Computed values

Ge1 La1 Ti1 (I4/mmm) by PBE => formation energy per atom -0.60 eV per atom
TiRuSi (P-62m) by r2SCAN => formation energy per atom -0.89 eV per atom
Be3MnO4 (P21) by r2SCAN+U => formation energy per atom -2.68 eV per atom
Cl4 Cr1 Cs2 (Cmce) by r2SCAN+rVV10 => formation energy per atom -2.03 eV per atom